DFT results

Q: What does HSEsol+SOC give for a film, in (10-10) orientation, of AuGa (thickness ~10 Å, In replacing the outermost Ga atoms)?
A: The work function Φ is 4.1 eV.

Task: estimate the r2SCAN+SOC result for a Mg2LaY2(001) slab (Cmcm) (thickness t = 8.2 Å).
Answer: work function Φ 3.4 eV

Q: What does DFT-LDA give for a Pt4NiCu4(001) slab (I4/mmm) (thickness t = 3.7 Å)?
A: The work function Φ is 5.3 eV.

Q: What does DFT (PBEsol) give for a Ta2AuAl(100) slab (I4/mmm) (thickness t = 9.7 Å)?
A: The work function Φ is 4.3 eV.

Task: estimate the HISS result for the (110) surface of Ti3TaNb (C2/m) (6.4 Å film).
Answer: work function Φ 3.5 eV

Task: estimate the DFT (PBEsol) result for the (111) surface of Nb2Ru6B (Fm-3m) (13.6 Å film).
Answer: work function Φ 5.1 eV

Q: What does r2SCAN meta-GGA give for a MnCo4Ge6(001) slab (I-42m) (thickness t = 4.3 Å) (remark: doubtful)?
A: The work function Φ is 5.0 eV.

Task: estimate the DFT-LDA result for the (001) surface of Ti2Ga (Cmcm) (9.1 Å film).
Answer: work function Φ 4.4 eV